We ran PBEsol on NiAu$_{5}$In$_{4}$ (space group C2/m) and found that its bulk modulus B$_{0}$ is 103 GPa.

We ran r2SCAN on Sr$_{3}$Pd$_{8}$Au (space group C2/m) and found that its density of states within about 0.4 eV of the Fermi energy is 0.594 states/eV per atom.

When Ca2MgTeS2 (space group Immm) is calculated with PBEsol, the harmonic mean of the directional hole effective masses is 0.395 m_0, the median optical transition energy is 5.401 eV, the G$_{VRH}$ is 33.46 GPa, the E$_{VRH}$ is 83.60 GPa, the frequency of the highest optical mode at Γ in the computed cell is 236.3 cm⁻¹ and the Poisson's ratio ν$_{H}$ in the Hill approximation is 0.249.

We ran SOGGA on indium-site germanium in Ni$_{6}$In$_{2}$N (space group Fm$\bar{3}$m) (1 in every 8 substituted) and found that its density of states within about 0.4 eV of the Fermi energy is 0.632 states/eV per atom.

We ran SevenNet-0 (machine-learned potential) on HfZr$_{3}$Cr$_{2}$Mn$_{6}$ (space group R3m) and found that its formation energy from the elements is -0.20 eV per atom.

We ran vdW-DF2 on Tl$_{2}$HfBr$_{2}$I$_{4}$ (space group C2/m) and found that its formation energy from the elements is -1.27 eV per atom.

We ran SevenNet-l3i5 (machine-learned potential) on Sr2Pt2Sn (space group C2/c) and found that its cell volume per atom is 25.7 Å³/atom.

When Ca2Pd3AuSi4 (space group P-4m2) is calculated with rVV10, the density of states within about 0.4 eV of the Fermi energy is 0.480 states/eV per atom.

When K$_{2}$TeBr$_{4}$I$_{2}$ (space group C2/m) is calculated with HSE06, the formation energy from the elements is -1.05 eV per atom.

When Ba$_{5}$CaSi$_{12}$ (space group R3m) (dopant pair: middle) is calculated with r2SCAN (remark: doubtful: the result may have an error that comes from the set-up or the analysis), the pair interaction energy (negative = attractive) is -0.025 eV.

We ran PBEsol+U on the PdNiF$_{6}$(11$\bar{2}$0) surface (space group R$\bar{3}$) (thickness t = 7.4 Å) (remark: doubtful: it includes the strain energy of another functional's geometry) and found that its surface energy γ is 0.74 J/m^2.

We ran r2SCAN on Al substituting for Ga in Mg2AgGaTe4 (space group I-42m) (1 in 4) and found that its unit-cell parameter a is 6.434 Å, its cell parameter along the c axis is 12.46 Å, its average distance from the impurity site to the 4 nearest atoms is 2.631 Å and its relative change in volume per atom is 0.079 %.

When In substituting for Sb in Pt5SnSb (space group P4/mmm) (1 in 4) is calculated with HISS, the density of states within about 0.4 eV of the Fermi energy is 0.226 states/eV per atom.

We ran HSE06 on neutral sulfur on the selenium site (next to 3 Cd and 1 Pb) in Pb$_{3}$Cd$_{3}$S$_{4}$Se$_{2}$ (space group Cm) (relative to the pure elements, supercell of 36 atoms) (remark: doubtful: it includes the strain energy of another functional's geometry) and found that its formation enthalpy is -0.06 eV.

When the (100) surface of RbLiWO4 (space group I-4) (8.6 Å film) is calculated with HSE06, the ionisation energy is 7.95 eV.

We ran r2SCAN on Nb substituting for Zr in ZrTi3Au4 (space group P4mm) (1 in 4) and found that its substitution energy is 0.66 eV.

We ran PBEsol on UCoP$_{2}$ (space group P4/nmm) and found that its unit-cell parameter a is 3.654 Å, its cell parameter along the c axis is 8.990 Å, its calculated density is 9.931 g cm⁻³, its ⟨d$_{NN}$⟩ is 2.470 Å and its minimum interatomic distance is 2.256 Å.

We ran r2SCAN+SOC on LaMnRuP$_{2}$ (space group I$\bar{4}$m2) and found that its density of states within about 0.4 eV of the Fermi energy is 0.658 states/eV per atom.

We ran HSE06 on neutral germanium on the palladium site (site 1 of 3) in Ca$_{2}$ScPd$_{4}$Ge$_{3}$ (space group P$\bar{4}$m2) (relative to the pure elements, supercell of 30 atoms) (remark: doubtful: it includes the strain energy of another functional's geometry) and found that its formation enthalpy is 1.23 eV.

When gallium-site indium in Sr$_{3}$Ga$_{2}$P$_{4}$ (space group C2/c) (1 in every 8 substituted) is calculated with r2SCAN, the substitution energy is 0.30 eV.

We ran PBEsol on the ScPtNiGa(11$\bar{2}$0) surface (space group P$\bar{6}$m2) (thickness t = 8.3 Å) and found that its surface energy γ is 1.69 J/m^2.

We ran PBEsol+U on uranium-site yttrium in USi$_{3}$ (uranium trisilicide) (space group Pm$\bar{3}$m) (1 in every 8 substituted) and found that its density of states within about 0.4 eV of the Fermi energy is 0.803 states/eV per atom.

We ran HSE06 on W$_{2}$MnB$_{2}$ (space group P4/mbm) (remark: not the ground state) and found that its density of states within about 0.4 eV of the Fermi energy is 0.234 states/eV per atom, its spin polarization near the Fermi level is 19.35 % and its largest on-site spin moment is 3.231 μ_B.

When BaCaRu$_{3}$O$_{10}$ (space group Cm) is calculated with r2SCAN (remark: doubtful: the cell and its end members may not have kept one structure), the alloy formation enthalpy from the C2/m parent compounds Ba$_{2}$Ru$_{3}$O$_{10}$ and Ca$_{2}$Ru$_{3}$O$_{10}$ is -10.40 meV per atom.